formula & symmetry & functional & result \\
\hline
Hf1 Sc2 Zn5 & I4/mmm, No. 139 & DFT-r2SCAN & TC 71 K; mean-field ordering temperature 93 K; θCW 93 K; magnon band width 357 meV \\
Au6 In1 Zn1 & Fmmm, No. 69 & DFT-r2SCAN & bare plasma frequency ωpl 8.09 eV; r.m.s. Fermi speed 11.7 ×10⁵ m/s; ρ0λ product 9.13 ×10⁻¹⁶ Ω m²; minimum plasma frequency 7.50 eV; maximum plasma frequency 8.39 eV; ρλ product along the best axis 8.66 ×10⁻¹⁶ Ω m² \\
TlCeMgS3 & Pnma & r2SCAN+rVV10 & mean atomic volume 24.7 Å3/atom \\
Nb1 Pd2 Pt5 & I4/mmm, No. 139 & DFT-r2SCAN & B0 237 GPa \\